* WSi2 (Immm), lattice fixed to that of TiSi2: DFT (PBE) frequency of the lowest Γ-point optical mode (negative values denote imaginary frequencies) 216.8 cm^-1
* SMoO6 (P4212): CHGNet 0.3.0 (machine-learned potential) frequency of the lowest Γ-point optical mode (negative values denote imaginary frequencies) -550.6 cm^-1
* Rb2PtCl4 (P4/mmm), lattice fixed to that of Cs2PtCl4: DFT (r2SCAN) frequency of the lowest Γ-point optical mode (negative values denote imaginary frequencies) 45.76 cm^-1
* InIO3 (P63): MACE-MPA-0 (machine-learned potential) frequency of the lowest Γ-point optical mode (negative values denote imaginary frequencies) -389.2 cm^-1